Calculated properties

crystal  space group  case  theory  result
HfPd₅  Cmmm, No. 65  (151) surface  r2SCAN+rVV10  electron work function 4.64 eV
Sr₇Cu₈CoO₁₆  P1, No. 1  -  r2SCAN+U  magnetization M 0.00 μ_B/atom